crystal; case; functional; remark; shortest Si–Ta bond length between adsorbate and surface [Å]; shortest H–Ta bond length between adsorbate and surface [Å]; longest Si-H bond length in the adsorbate [Å]; maximum Si–Si bond distance in the adsorbate [Å]
adsorbed SiH3SiHSiH3 on Si-terminated TaSi2(10-12) carrying 17.7 pre-adsorbed Ta per nm²; 1.53 nm² cell; rev-vdW-DF2; the layer has a lower arrangement that the search missed; 2.59; 1.93; 1.74; 2.41